{"formula": "H_i in a-In-Zn-O (In:Zn = 1:2)", "case": "charge +1, as a hydroxyl whose O is bonded to Zn at 1.99 Å, Zn at 2.03 Å, Zn at 2.12 Å, with the next O 1.74 Å from H", "xc": "DFT (r2SCAN)", "remark": "a learned potential made the glass; this method's wavenumbers just missed their lab check", "ν_O-H (harmonic) [1/cm]": 3265, "interatomic distance of the O–H bond [Å]": 0.986, "Bader charge on H [e]": 0.59}
{"formula": "H_i in a-In-Ga-O (In:Ga = 2:1)", "case": "charge -1, as a hydroxyl whose O is bonded to In at 2.18 Å, In at 2.23 Å, In at 2.32 Å, with the next O 1.84 Å from H", "xc": "DFT (r2SCAN)", "remark": "a learned potential made the glass; this method's wavenumbers just missed their lab check", "ν_O-H (harmonic) [1/cm]": 3420, "interatomic distance of the O–H bond [Å]": 0.980, "Bader charge on H [e]": 0.60}
{"formula": "interstitial hydrogen in amorphous indium gallium zinc oxide (In:Ga:Zn = 1:2:1)", "case": "charge -1, as a hydroxyl whose O is bonded to Ga at 1.87 Å, Zn at 2.28 Å, In at 2.41 Å, with the next O 2.03 Å from H", "xc": "DFT (r2SCAN)", "remark": "a learned potential made the glass; this method's wavenumbers just missed their lab check", "ν_O-H (harmonic) [1/cm]": 3587, "interatomic distance of the O–H bond [Å]": 0.973, "Bader charge on H [e]": 0.58}
{"formula": "H_i in a-In-Zn-O (In:Zn = 1:1)", "case": "charge -1, as a hydroxyl whose O is bonded to Zn at 2.04 Å, Zn at 2.12 Å, In at 2.36 Å, with the next O 2.14 Å from H", "xc": "DFT (r2SCAN)", "remark": "a learned potential made the glass; this method's wavenumbers just missed their lab check", "ν_O-H (harmonic) [1/cm]": 3613, "interatomic distance of the O–H bond [Å]": 0.974, "Bader charge on H [e]": 0.58}
{"formula": "interstitial H in amorphous InGaZnO4", "case": "charge -1, as a hydroxyl whose O is bonded to Zn at 2.04 Å, In at 2.10 Å, with the next O 1.68 Å from H", "xc": "DFT (r2SCAN)", "remark": "a learned potential made the glass; this method's wavenumbers just missed their lab check", "ν_O-H (harmonic) [1/cm]": 3139, "interatomic distance of the O–H bond [Å]": 0.992, "Bader charge on H [e]": 0.62}
{"formula": "interstitial hydrogen in amorphous indium gallium zinc oxide (In:Ga:Zn = 1:3:2)", "case": "charge +1, as a hydroxyl whose O is bonded to Ga at 1.95 Å, Ga at 1.99 Å, with the next O 2.35 Å from H", "xc": "DFT (r2SCAN)", "remark": "a learned potential made the glass; this method's wavenumbers just missed their lab check", "ν_O-H (harmonic) [1/cm]": 3604, "interatomic distance of the O–H bond [Å]": 0.974, "Bader charge on H [e]": 0.61}
{"formula": "interstitial hydrogen in amorphous indium gallium zinc oxide (In:Ga:Zn = 2:3:1)", "case": "charge +1, as a hydroxyl whose O is bonded to Ga at 1.88 Å, In at 2.21 Å, with the next O 2.07 Å from H", "xc": "DFT (r2SCAN)", "remark": "a learned potential made the glass; this method's wavenumbers just missed their lab check", "ν_O-H (harmonic) [1/cm]": 3624, "interatomic distance of the O–H bond [Å]": 0.971, "Bader charge on H [e]": 0.58}
{"formula": "interstitial hydrogen in amorphous indium gallium tin oxide (In:Ga:Sn = 4:1:1)", "case": "charge -1, as a hydroxyl whose O is bonded to Ga at 1.98 Å, In at 2.24 Å, In at 2.40 Å, with the next O 1.47 Å from H", "xc": "DFT (r2SCAN)", "remark": "a learned potential made the glass; this method's wavenumbers just missed their lab check", "ν_O-H (harmonic) [1/cm]": 2255, "interatomic distance of the O–H bond [Å]": 1.043, "Bader charge on H [e]": 0.62}
{"formula": "H_i in a-In-Ga-O (In:Ga = 3:1)", "case": "charge +1, as a hydroxyl whose O is bonded to In at 2.22 Å, In at 2.42 Å, In at 2.46 Å, with the next O 2.58 Å from H", "xc": "DFT (r2SCAN)", "remark": "a learned potential made the glass; this method's wavenumbers just missed their lab check", "ν_O-H (harmonic) [1/cm]": 3644, "interatomic distance of the O–H bond [Å]": 0.973, "Bader charge on H [e]": 0.59}
{"formula": "interstitial hydrogen in amorphous indium gallium zinc oxide (In:Ga:Zn = 3:1:2)", "case": "charge +1, as a hydroxyl whose O is bonded to Ga at 1.91 Å, Zn at 1.92 Å, with the next O 1.84 Å from H", "xc": "DFT (r2SCAN)", "remark": "a learned potential made the glass; this method's wavenumbers just missed their lab check", "ν_O-H (harmonic) [1/cm]": 3306, "interatomic distance of the O–H bond [Å]": 0.988, "Bader charge on H [e]": 0.61}
{"formula": "H_i in a-Ga-Zn-O (Ga:Zn = 5:1)", "case": "charge +1, as a hydroxyl whose O is bonded to Ga at 1.87 Å, Ga at 2.19 Å, with the next O 2.2 Å from H", "xc": "DFT (r2SCAN)", "remark": "a learned potential made the glass; this method's wavenumbers just missed their lab check", "ν_O-H (harmonic) [1/cm]": 3633, "interatomic distance of the O–H bond [Å]": 0.972, "Bader charge on H [e]": 0.59}
{"formula": "interstitial H in amorphous Ga-Zn oxide (Ga:Zn = 1:1)", "case": "charge -1, as a hydroxyl whose O is bonded to Ga at 1.86 Å, Zn at 2.14 Å, with the next O 1.93 Å from H", "xc": "DFT (r2SCAN)", "remark": "a learned potential made the glass; this method's wavenumbers just missed their lab check", "ν_O-H (harmonic) [1/cm]": 3480, "interatomic distance of the O–H bond [Å]": 0.979, "Bader charge on H [e]": 0.61}